crystal & space group & case & functional & remark & result & experimental value \\
\hline
AgGaS2 & P-4m2 & on the lattice of AgGaSe2 & PET-OMat-S (machine-learned potential) & - & Voigt–Reuss–Hill shear modulus 19.13 GPa; Hill-averaged Young's modulus 45.99 GPa; C11 59.18 GPa; C12 2.75 GPa; C13 15.08 GPa; C33 47.52 GPa & unstrained AgGaS2 (I-42d): shear modulus = 19 GPa, Young's modulus = 52 GPa \\
ZrNiRh2 & Pmmm & - & PET-OMat-S (machine-learned potential) & - & Voigt–Reuss–Hill shear modulus 91.08 GPa; Hill-averaged Young's modulus 236.1 GPa; highest phonon frequency at q = 0 for the cell used in the calculation 222.0 cm⁻¹; Poisson's ratio (Voigt–Reuss–Hill average) 0.296; longitudinal wave speed c_L in a polycrystal 5.602 km s⁻¹; transverse wave speed c_T in a polycrystalline solid 3.015 km s⁻¹ & - \\
cubic zinc polonide (ZnPo) & F-43m, #216 & - & LDA & - & Voigt–Reuss–Hill shear modulus 15.21 GPa; Hill-averaged Young's modulus 40.78 GPa; C11 54.61 GPa; C12 36.76 GPa; C44 21.73 GPa; Poisson's ratio (Voigt–Reuss–Hill average) 0.341 & - \\
tetragonal RuCoSi & P4/nmm, #129 & - & MACE-MPA-0 (machine-learned potential) & - & Voigt–Reuss–Hill shear modulus 70.22 GPa; Hill-averaged Young's modulus 188.7 GPa; C11 241.2 GPa; C12 215.5 GPa; C13 138.7 GPa; C33 346.8 GPa & - \\
Mg2SnTe3 & P-3m1 & - & HSE06 & - & Voigt–Reuss–Hill shear modulus 27.66 GPa; Hill-averaged Young's modulus 69.67 GPa; C11 82.49 GPa; C12 29.16 GPa; C13 32.73 GPa; C33 80.56 GPa & - \\
BaVMnP2 & C2 & - & MACE-MPA-0 (machine-learned potential) & - & Voigt–Reuss–Hill shear modulus 37.83 GPa; Hill-averaged Young's modulus 95.48 GPa; highest phonon frequency at q = 0 for the cell used in the calculation 322.2 cm⁻¹; ΔE relative to the I-4m2 configuration 7.062 meV per atom; Poisson's ratio (Voigt–Reuss–Hill average) 0.262; longitudinal wave speed c_L in a polycrystal 4.790 km s⁻¹ & - \\
tetragonal GaAl4N2As3 & I-4m2, #119 & - & SG4 & - & Voigt–Reuss–Hill shear modulus 49.36 GPa; Hill-averaged Young's modulus 128.0 GPa; C11 182.2 GPa; C12 66.22 GPa; C13 78.91 GPa & - \\
TlInF6 & R-3 & - & r²SCAN & - & Voigt–Reuss–Hill shear modulus 17.39 GPa; Hill-averaged Young's modulus 41.41 GPa; C11 36.51 GPa; C12 1.62 GPa; C13 24.42 GPa & - \\
kesterite CZSiS & I-4, #82 & - & PET-MAD-S 1.6 (machine-learned potential) & - & Voigt–Reuss–Hill shear modulus 32.95 GPa; Hill-averaged Young's modulus 86.91 GPa; C11 106.2 GPa; C12 65.69 GPa; C13 67.18 GPa; C33 106.7 GPa & - \\
Pt4Co4Ga & I4/mmm & - & MACE-MPA-0 (machine-learned potential) & - & Voigt–Reuss–Hill shear modulus 91.12 GPa; Hill-averaged Young's modulus 239.4 GPa; C11 329.0 GPa; C12 127.1 GPa; C13 177.6 GPa; C33 307.7 GPa & - \\
TaNbO4 & Pmn21 & - & MACE-MPA-0 (machine-learned potential) & - & Voigt–Reuss–Hill shear modulus 68.51 GPa; Hill-averaged Young's modulus 185.8 GPa; Poisson's ratio (Voigt–Reuss–Hill average) 0.356; longitudinal wave speed c_L in a polycrystal 6.309 km s⁻¹; transverse wave speed c_T in a polycrystalline solid 2.985 km s⁻¹; Θ_D (elastic) 434.9 K & - \\
CoCu3Al2 & P4mm & - & MACE-MPA-0 (machine-learned potential) & - & Voigt–Reuss–Hill shear modulus 48.22 GPa; Hill-averaged Young's modulus 129.6 GPa; C11 151.7 GPa; C12 134.6 GPa; C13 122.9 GPa; C33 181.9 GPa & - \\
Ir2Pb & Pnma & on the lattice of Ir2Sn & SevenNet-0 (machine-learned potential) & - & Voigt–Reuss–Hill shear modulus 36.60 GPa; Hill-averaged Young's modulus 103.8 GPa; Poisson's ratio (Voigt–Reuss–Hill average) 0.418; longitudinal wave speed c_L in a polycrystal 3.607 km s⁻¹; transverse wave speed c_T in a polycrystalline solid 1.356 km s⁻¹; Θ_D (elastic) 180.1 K & - \\
tetragonal DyMoO4 & I4_1/amd, #141 & - & MACE-MPA-0 (machine-learned potential) & - & Voigt–Reuss–Hill shear modulus 23.06 GPa; Hill-averaged Young's modulus 64.95 GPa; C11 128.6 GPa; C12 112.5 GPa; C13 85.41 GPa; C33 266.1 GPa & - \\
tetragonal TiMo2Al2 & P4/mbm, #127 & - & SevenNet-l3i5 (machine-learned potential) & doubtful: it relaxed to a cell whose proportions differ from the given one's by over 8% & Voigt–Reuss–Hill shear modulus 83.45 GPa; Hill-averaged Young's modulus 215.4 GPa; C11 260.0 GPa; C12 120.4 GPa; C13 136.9 GPa; C33 234.3 GPa & - \\
ZrCrP & Pnma & - & MACE-MPA-0 (machine-learned potential) & - & Voigt–Reuss–Hill shear modulus 79.33 GPa; Hill-averaged Young's modulus 202.6 GPa; Poisson's ratio (Voigt–Reuss–Hill average) 0.277; longitudinal wave speed c_L in a polycrystal 6.287 km s⁻¹; transverse wave speed c_T in a polycrystalline solid 3.492 km s⁻¹; Θ_D (elastic) 471.4 K & - \\
monoclinic BiI2 & C2/m, #12 & - & PET-OMAD-S+D3(BJ) (machine-learned potential) & - & Voigt–Reuss–Hill shear modulus 9.49 GPa; Hill-averaged Young's modulus 24.84 GPa; Poisson's ratio (Voigt–Reuss–Hill average) 0.309 & - \\
orthorhombic CuIrNi2Al4 & Pmm2, #25 & - & MACE-MPA-0 (machine-learned potential) & - & Voigt–Reuss–Hill shear modulus 63.83 GPa; Hill-averaged Young's modulus 171.4 GPa; Poisson's ratio (Voigt–Reuss–Hill average) 0.342; longitudinal wave speed c_L in a polycrystal 5.827 km s⁻¹; transverse wave speed c_T in a polycrystalline solid 2.853 km s⁻¹; Θ_D (elastic) 408.5 K & - \\
cubic NbCo3Te4 & P-43m, #215 & - & PET-OMat-S (machine-learned potential) & - & Voigt–Reuss–Hill shear modulus 9.36 GPa; Hill-averaged Young's modulus 25.86 GPa; C11 49.68 GPa; C12 29.35 GPa; C44 8.87 GPa; Poisson's ratio (Voigt–Reuss–Hill average) 0.381 & - \\
MgCuGaTe3 & Cm & on the lattice of MgCuInTe3 & PBEsol & - & Voigt–Reuss–Hill shear modulus 18.60 GPa; Hill-averaged Young's modulus 47.37 GPa; Poisson's ratio (Voigt–Reuss–Hill average) 0.274; longitudinal wave speed c_L in a polycrystal 3.507 km s⁻¹; transverse wave speed c_T in a polycrystalline solid 1.958 km s⁻¹ & - \\
orthorhombic Mn3STe2 & Imm2, #44 & - & PET-OMat-S (machine-learned potential) & not the ground state & Voigt–Reuss–Hill shear modulus 10.79 GPa; Hill-averaged Young's modulus 28.97 GPa; Poisson's ratio (Voigt–Reuss–Hill average) 0.343; longitudinal wave speed c_L in a polycrystal 3.202 km s⁻¹; transverse wave speed c_T in a polycrystalline solid 1.566 km s⁻¹; Θ_D (elastic) 171.6 K & - \\
tetragonal nickel thioindate (NiIn2S4) & I-4, #82 & - & MACE-MPA-0 (machine-learned potential) & - & Voigt–Reuss–Hill shear modulus 11.66 GPa; Hill-averaged Young's modulus 30.32 GPa; C11 29.48 GPa; C12 24.97 GPa; C13 18.99 GPa; C33 44.53 GPa & - \\
cubic Sr3SnSe & Pm-3m, #221 & - & optB88-vdW & - & Voigt–Reuss–Hill shear modulus 19.86 GPa; Hill-averaged Young's modulus 49.87 GPa; C11 87.00 GPa; C12 7.43 GPa; C44 11.98 GPa; Poisson's ratio (Voigt–Reuss–Hill average) 0.255 & - \\
monoclinic Fe2Co2Ni5 & C2/m, #12 & - & MEAM (force field) & - & Voigt–Reuss–Hill shear modulus 83.16 GPa; Hill-averaged Young's modulus 218.2 GPa; Poisson's ratio (Voigt–Reuss–Hill average) 0.312; longitudinal wave speed c_L in a polycrystal 5.953 km s⁻¹; transverse wave speed c_T in a polycrystalline solid 3.111 km s⁻¹; Θ_D (elastic) 462.7 K & - \\
Co3Pt & I4/mmm & - & MACE-MPA-0 (machine-learned potential) & - & Voigt–Reuss–Hill shear modulus 114.4 GPa; Hill-averaged Young's modulus 292.7 GPa; C11 328.5 GPa; C12 169.4 GPa; C13 164.9 GPa; C33 336.4 GPa & - \\
orthorhombic Cr3Au & Cmmm, #65 & - & SevenNet-0 (machine-learned potential) & not the ground state; doubtful: the cell is unstable against strain in DFT & Voigt–Reuss–Hill shear modulus 56.57 GPa; Hill-averaged Young's modulus 158.8 GPa; Poisson's ratio (Voigt–Reuss–Hill average) 0.404; longitudinal wave speed c_L in a polycrystal 5.601 km s⁻¹; transverse wave speed c_T in a polycrystalline solid 2.251 km s⁻¹; Θ_D (elastic) 321.8 K & - \\
trigonal BaFeSeO6 & P312, #149 & - & PET-OMat-S+D3(BJ) (machine-learned potential) & - & Voigt–Reuss–Hill shear modulus 35.22 GPa; Hill-averaged Young's modulus 94.05 GPa; C11 171.7 GPa; C12 95.90 GPa; C13 51.27 GPa; C33 135.7 GPa & - \\
trigonal Pt2Pb3 & P-3m1, #164 & - & PET-OMat-S (machine-learned potential) & - & Voigt–Reuss–Hill shear modulus 13.35 GPa; Hill-averaged Young's modulus 37.39 GPa; C11 87.49 GPa; C12 60.80 GPa; C13 55.90 GPa; C33 62.23 GPa & - \\
cubic TaMoNiAl & F-43m, #216 & - & PET-OMat-S (machine-learned potential) & - & Voigt–Reuss–Hill shear modulus 69.70 GPa; Hill-averaged Young's modulus 185.7 GPa; C11 253.4 GPa; C12 149.1 GPa; C44 84.68 GPa; Poisson's ratio (Voigt–Reuss–Hill average) 0.332 & - \\
rhombohedral WNbV2C3 & R3m, #160 & - & MACE-MPA-0 (machine-learned potential) & - & Voigt–Reuss–Hill shear modulus 114.9 GPa; Hill-averaged Young's modulus 304.3 GPa; C11 454.7 GPa; C12 182.1 GPa; C13 218.8 GPa; C33 444.9 GPa & - \\
NiPtO3 & R-3 & - & MACE-MPA-0 (machine-learned potential) & - & Voigt–Reuss–Hill shear modulus 67.50 GPa; Hill-averaged Young's modulus 181.6 GPa; Poisson's ratio (Voigt–Reuss–Hill average) 0.345; longitudinal wave speed c_L in a polycrystal 5.601 km s⁻¹; transverse wave speed c_T in a polycrystalline solid 2.721 km s⁻¹; Θ_D (elastic) 409.4 K & - \\
HfV2N & P4/nmm & - & PET-OMAD-S (machine-learned potential) & - & Voigt–Reuss–Hill shear modulus 72.89 GPa; Hill-averaged Young's modulus 195.8 GPa; C11 349.1 GPa; C12 167.5 GPa; C13 122.0 GPa; C33 352.5 GPa & - \\